Computed values

the reactant complex of the gas-phase insertion Nb(CH3)3Cl2 + SiCl2 → Nb(SiCl2CH3)(CH3)2Cl2, singlet | r2SCAN-D4//ωB97X-D3(BJ) (remark: not checked against measurements) | H(298 K) − ΣH(free reactants, 298 K): -17.1 kJ/mol
intermediate of the gas-phase ligand exchange Hf(N(CH3)2)4 + AlH(CH3)2 → HfH(N(CH3)2)3 + Al(N(CH3)2)(CH3)2, singlet state, old and new bonds both present | PW6B95-D3(BJ)//ωB97X-D3(BJ) (remark: not checked against measurements) | H(298 K) − ΣH(free reactants, 298 K): -163.7 kJ/mol
product complex of the gas-phase ligand exchange Nb((CH3)3CN)(N(CH3)2)3 + Si2H6 → NbH((CH3)3CN)(N(CH3)2)2 + CH3N(CH3)SiH2SiH3, singlet state | ωB97M-V//ωB97X-D3(BJ) (remark: not checked against measurements) | H(298 K) − ΣH(free reactants, 298 K): -7.9 kJ/mol
the product complex of the gas-phase protolysis V(N(CH3)2)4 + N2H4 → V(N(CH3)2)3(NH2NH) + HN(CH3)2, doublet | PW6B95-D3(BJ)//ωB97X-D3(BJ) (remark: not checked against measurements) | H(298 K) − ΣH(free reactants, 298 K): -28.7 kJ/mol
reactant complex of the gas-phase ligand exchange MoHCp(CO)3 + Zn(C2H5)2 → Mo(C2H5)Cp(CO)3 + ZnH(C2H5), singlet state | PBE0-D3(BJ)//ωB97X-D3(BJ) (remark: not checked against measurements) | H(298 K) − ΣH(free reactants, 298 K): -23.8 kJ/mol
reactant adduct in the vapor-phase ligand-exchange step Pt(CH3)2(CO)2 + AlH3 → PtH(CH3)(CO)2 + AlH2(CH3), singlet state | PW6B95-D3(BJ)//ωB97X-D3(BJ) (remark: not checked against measurements) | H(298 K) − ΣH(free reactants, 298 K): -49.2 kJ/mol
entrance-channel complex of the gas-phase Ga(C2H5)(OH)2 + H2O → Ga(OH)3 + C2H6 protolysis, singlet state | r2SCAN-D4//ωB97X-D3(BJ) (remark: not checked against measurements) | H(298 K) − ΣH(free reactants, 298 K): -60.8 kJ/mol
reactant complex of the gas-phase ligand exchange Ru(CH2CHCH2)2(cod) + Al(CH3)3 → Ru(CH2CHCH2)(CH3)(cod) + Al(CH2CHCH2)(CH3)2, singlet; cod: 1,5-cyclooctadiene | r2SCAN-D4//ωB97X-D3(BJ) (remark: not checked against measurements) | H(298 K) − ΣH(free reactants, 298 K): -34.1 kJ/mol